Task: estimate the r²SCAN on HSE06 geometries result for a platinum-on-zirconium substitution (Pt_{Zr}) in monoclinic zirconia (space group P2_1/c) (charge +2, spin 1, about C1 symmetry, nucleus: Zr with 7 O at 2.05 to 2.28 Å, 3.72 Å from the atom with the most spin) (remark: hardly checked against measurements for such a metal; a lower, rearranged state exists; the isotropic part lacks core polarization; in a test radical the isotropic part was over 25% off the all-electron value).
Answer: b(⁹¹Zr) (axial hf coupling, A∥ = a + 2b) -1.30 MHz

Task: estimate the r²SCAN on HSE06 geometries result for the carbon-aluminum pair (C_{O}–Al_{Zr}) in ordered Hf0.5Zr0.5O2 (space group Pc) (polar orthorhombic phase, Hf and Zr in alternate (001) planes, charge 0, spin 1/2, on the O site with 1 Hf and 2 Zr at a mean 2.11 Å, about C1 symmetry, nucleus: Zr with 7 O at 2.11 to 2.29 Å, 3.09 Å from the atom with the most spin) (remark: the isotropic part lacks core polarization; in a test radical the isotropic part was over 25% off the all-electron value).
Answer: b(⁹¹Zr) (axial hf coupling, A∥ = a + 2b) -1.13 MHz